Calculated properties

compound	space group	method	result
Rb₆Li₂Ag₄Bi₃Sb	Cm	DFT-HSE06	mass per unit volume 4.782 g/cm^3; average nearest-neighbor distance 3.133 Å; a 14.08 Å; unit-cell parameter b 12.23 Å; lattice parameter c 9.171 Å; conventional-cell β 131.4 deg
CaPbAg₂Bi₂	Cm	DFT-PBEsol	mass per unit volume 9.338 g/cm^3; average nearest-neighbor distance 2.994 Å; average distance from Ca to its 14 nearest neighbors 3.453 Å; average distance from Pb to its 14 nearest neighbors 3.476 Å
Ag₂SiSeTe₂	Cmc2₁	DFT-HSE06	mass per unit volume 5.600 g/cm^3; average nearest-neighbor distance 2.512 Å; a 13.20 Å; unit-cell parameter b 7.549 Å; lattice parameter c 6.878 Å; average distance from Si to its 4 nearest neighbors 2.431 Å
Cs₂AsPS₆	Imm2	DFT-HSE06	mass per unit volume 2.779 g/cm^3; average nearest-neighbor distance 2.393 Å; a 7.367 Å; unit-cell parameter b 9.336 Å; lattice parameter c 9.802 Å; average distance from P to its 4 nearest neighbors 2.052 Å